Simulation summary

Compound; Space group; Case; Method; Remark; Result
gas-phase dissociation OMCTS → C8H23O4Si4 (SMILES [CH2][Si]1(C)O[Si](C)(C)O[Si](C)(C)O[Si](C)(C)O1) + H; -; parent molecule: octamethylcyclotetrasiloxane; PBE0-D3(BJ)//ωB97X-D3(BJ); not checked against measurements; dissociation energy at 0 K 4.21 eV
cation–anion codoped Pca2₁ HfO2 (La on 3.12% of cation sites, F on 1.56% of anion sites); -; cell and ions relaxed to zero stress, single Hf31LaO63F SQS cell, single-domain state, 1 along the long axis, 3 along P measured from the fluorite phase; r2SCAN; not checked against measurements; "C44 93 GPa; C55 89 GPa; C66 130 GPa"
model 2 of the a-SiO2/a-InGaZnO4 interface with a nearby O vacancy and added Cl; -; 0.5 Å into the a-InGaZnO4 from interface 2; r2SCAN; "one site in one model; the defect moves or rebonds away from this site; a lower structure may be missing; includes a wider rearrangement of the stack; not checked against measurements"; "DFT reaction energy of passivation against Cl2 molecules, EF at mid-gap in amorphous InGaZnO4 (negative values exothermic) -1.17 eV; E_reaction (passivation by HCl, −1/2 H2) at EF = E_midgap of a-InGaZnO4, negative for exothermic -0.21 eV"
gaseous PMe2Ph; -; name: dimethyl(phenyl)phosphine; B2GP-PLYP-D3(BJ)//ωB97X-D3(BJ); not checked against measurements; "vertical ionization energy 8.06 eV; ionization energy (adiabatic) 7.40 eV"
InGaZnO4:W (R3m, 11.1% substitution on the Zn site, [W] = 1.4×10²¹ cm⁻³); -; host crystal with unmixed Ga and Zn layers at its undoped r2SCAN lattice constants, regularly spaced neutral dopants on sites with mirror symmetry only, without spin-orbit effects; LAK on r2SCAN geometries; the same calculation in HSE06 missed its lab check; calculated energy gap change due to doping, between the band edges of host character 0.152 eV
N2 adsorbed on Mo(110) precovered with 10.7 F per nm²; -; 1.12 nm² cell; rev-vdW-DF2; "the layer rearranges into a higher form than its reference, and a lower one may exist; the layer has a lower arrangement that the search missed"; "smallest bond length between N of the adsorbate and Mo of the surface 2.06 angstrom; intramolecular N–N bond length of the adsorbed species 1.33 angstrom"
thermal ALD of NiSi on Ni/Si-terminated NiSi(111) from Ni(tmeda)Cl2, then SiH4, then H2; -; doses: 10 Pa for 2 s then 100 Pa for 10 s then 100 Pa for 10 s, with 5 s purges, tmeda: tetramethylethylenediamine; a mean-field microkinetic model on RPBE//rev-vdW-DF2 (worse than guessing on published processes); "this model missed its lab check; growth from the precursor alone may be false; the model has no sink for the precursor's carbon, so any that stays limits growth; some by-products' volatility is assumed; the precursor may be bound too weakly, as this method favours another spin; a dose's limit may be the assumed depth at some temperatures"; ALD window start temperature (temperature scan 50 to 400 °C) 400 °C
In-Ga-Zn oxide (amorphous, 1:1:4 metal atomic ratio); -; "Zn atom (bonded to 5 O; 3.52 Å from the defect) at an O vacancy holding one H (charge -1; as H on metal; the missing O was bonded to 4 Zn; nearest metals Zn at 1.5 Å, Zn at 1.7 Å, In at 2.1 Å, Zn at 2.7 Å and Zn at 3.3 Å)"; LAK on r2SCAN geometries; "such values missed their lab check; a learned potential made the glass; it may ionize in a larger cell; metals trap two of the electrons, and in HSE06 such forms are almost never as stable as charge +1"; ⁶⁷Zn NMR quadrupolar coupling parameter C_Q -9.1 MHz
aqueous cleavage of the Si-B bond of Si(OH)3-BH3⁻ (a cluster model of boron-doped silicon) by water; -; pure water, 3 explicit water molecules added, direct adduct-free alternative to the lowest pathway identified; PBE0-D3(BJ)/SMD//B3LYP-D4; this method missed its lab check; Gibbs free energy barrier at 25 °C (largest rise from the reactants or any preceding minimum) 128.8 kJ mol⁻¹
the gas-phase addition MoO2Br2 + SiH4 → Mo(SiH3O)(OH)Br2; -; -; PBE0-D3(BJ)//ωB97X-D3(BJ); not checked against measurements; enthalpy change of the reaction at 298 K -79.9 kJ mol⁻¹
the gas-phase dissociative electron attachment e⁻ + nBuSH → nBu⁻ + SH; -; parent molecule: 1-butanethiol; CCSD(T)//ωB97X-D3(BJ); not checked against measurements; thermodynamic threshold energy at 0 K 3.11 eV
gas-phase dissociative ionization e⁻ + InMe2(CH2tBu) → InMe2⁺ + CH2tBu + 2 e⁻; -; -; B2GP-PLYP-D3(BJ)//ωB97X-D3(BJ); not checked against measurements; thermodynamic threshold energy at 0 K 8.37 eV
polar-oriented GaN with Si3N4 overlayers; -; "N atom (bonded to 3 Si at 1.72 to 1.76 Å; 1.5 Å into the amorphous Si3N4 from the interface at the N face (000-1) of GaN) in a stack"; r2SCAN ΔSCF on HSE06 geometries; "atoms' shifts narrowly missed their lab check; one small model of the interface; includes this model's interface dipole"; N 1s chemical shift from the average binding energy in the bulk-like region of the GaN 0.20 eV
gas-phase reaction Mo(OiPr)6 → Mo(OH)(OiPr)5 + propene; -; -; ωB97M(2)//PBE0-D3(BJ); not checked against measurements; reaction enthalpy ΔHr at T = 298 K 78.4 kJ mol⁻¹
m-HfO2(-111) chlorinated to 9.2 Cl per nm²; -; top Hf atom (originally bonded to 4 O and 3 Cl) carrying 1 NH3, simulation cell with a 1.31 nm² cross-section parallel to the surface; r2SCAN+rVV10; includes the strain of a crowded layer; "QTAIM charge of the Hf atom 2.50 e; total net charge on the ligands (Bader) 0.11 e; outward relaxation of the Hf atom 3.70 angstrom; d_min(Hf–surface) 2.46 angstrom; residual coordination number of the Hf atom to the surface 3"
In-Ga-Zn oxide (amorphous, 1:3:2 metal atomic ratio); -; "Ga atom (neighbours O at 1.81, 1.83 and 1.86 Å; nearest metal Zn at 2.82 Å; 1.77 Å from the defect) with the most spin in its sphere at an O vacancy (charge +1; the missing O was bonded to 2 Ga and 1 Zn; nearest metals Ga at 1.8 Å, Ga at 1.8 Å, Zn at 2.1 Å, Ga at 2.9 Å and Zn at 3.5 Å)"; LAK on r2SCAN geometries; "not checked against measurements; a learned potential made the glass; the isotropic part lacks core polarization; this form is never the stable one in HSE06"; "⁶⁹Ga isotropic hyperfine coupling constant 961 MHz; ⁶⁹Ga hyperfine tensor principal component with the smallest absolute value 902 MHz; intermediate-magnitude principal component of the gallium-69 hyperfine interaction 908 MHz; largest-magnitude principal value of the ⁶⁹Ga hyperfine tensor 1073 MHz"
hydroxylated w-ZnO(0001) with 5.6 bridging OH nm⁻²; -; reaction SiMe3(NMe2) → SiMe3* + NMe2* (SiMe3(NMe2) = (dimethylamino)trimethylsilane), cell footprint 1.08 nm², gas pressure set to 10 Pa; transition-state theory on rev-vdW-DF2//r2SCAN+rVV10; "this method missed its lab check on sticking probabilities; other bonds change too; the polar slab has an unscreened field; the saddle may be that of another motion"; log kb (base 10, backward reaction, s⁻¹) at 250 °C -1.8
amorphous In2O3; -; "In atom (bonded to 5 O; 2.92 Å from the defect) at an O vacancy holding one H (charge -1; as H on metal; the missing O was bonded to 3 In; nearest metals In at 1.8 Å, In at 1.9 Å, In at 2.2 Å, In at 3.5 Å and In at 3.5 Å)"; HSE06 on r2SCAN geometries; "such values missed their lab check, which had only other elements; a learned potential made the glass; it may ionize in a larger cell; metals trap two of the electrons, and in HSE06 such forms are almost never as stable as charge +1"; ¹¹⁵In C_Q -257 MHz
the Σ51 (551)[1-10] symmetric tilt grain boundary in diamond-cubic Si; -; -; r2SCAN; -; shortest distance between two silicon atoms 2.29 angstrom
ZB gallium monoarsenide; -; N substitutional on As, charge 0, atom: As with 4 Ga at 2.45 to 2.50 Å, 3.9 Å from the defect; HSE06 ΔSCF on r2SCAN geometries; "such values missed their lab check; one k-point can split like atoms by about 0.3 eV"; binding-energy shift of the As 3d photoemission peak from its position in the defect-free material -0.02 eV
the reaction CH3* → CH2* + H* on Ru(0001); -; -; harmonic transition-state theory on rev-vdW-DF2; this method missed its lab check on barriers; "log₁₀ of the forward rate constant kf (s⁻¹) at 200 °C 9.4; log₁₀ of the forward rate constant kf (s⁻¹) at 300 °C 10.0; log₁₀ of the forward rate constant kf (s⁻¹) at 400 °C 10.5; log10 of the reverse reaction rate per site in s⁻¹ at unit coverages and 300 °C 7.4"
the gas-phase dissociative electron attachment e⁻ + Ir(OH) → Ir + OH⁻; -; -; B2GP-PLYP-D3(BJ)//ωB97X-D3(BJ); not checked against measurements; thermodynamic threshold energy at 0 K 1.57 eV
gas-phase oxidative addition Ir(hfac)(CO) + NH3 → IrH(hfac)(NH2)(CO); -; hfac: hexafluoroacetylacetonate; ωB97X-D3(BJ); -; "ΔS‡ (298 K, 1 bar, singlet path, vs. separated reactants) -159.0 J/(mol K); ΔZPVE from the separated reactants to the singlet TS -2.1 kJ mol⁻¹"
beta-trisilicon tetranitride; P63/m; C substitutional on Si neighboring H in an interstitial position, charge -1, Cs symmetry, local vibrational mode: the highest of 4 found about its light atoms, mainly a stretch of C-H; r2SCAN; the defect has a further local mode, which wasn't calculated; "harmonic vibrational wavenumber 3024 1/cm; harmonic vibrational frequency of the deuterated defect (H → D) 2224 1/cm; harmonic vibrational wavenumber after ¹²C → ¹³C isotopic substitution of the defect's C 3015 1/cm"